## alpha-Al2O3 (R-3c), N on O's site next to interstitial Cu, charge 0, atom: Cu with 1 N at 1.92 Å, 5 O at 2.04 to 2.18 Å and 2 Al at 2.16 to 2.20 Å, part of the defect
HSE06 ΔSCF on r2SCAN geometries results
remark: such values missed their lab check, which had only other elements
core-level Cu 2p binding-energy shift (relative to Cu on Al's site at charge -2): 2.20 eV

## alpha-quartz silicon dioxide (#154), Al(Si)-Cuᵢ, charge 0, atom: Cu with 4 O at 1.96 to 2.45 Å, part of the defect
r2SCAN ΔSCF results
remark: such values missed their lab check, which had only other elements
core-level Cu 2p binding-energy shift (relative to interstitial Cu at charge +1): -1.45 eV
initial-state part of the Cu 2p shift (relative to interstitial Cu at charge +1): -1.50 eV
final-state (screening) part of the Cu 2p shift (relative to interstitial Cu at charge +1): 0.05 eV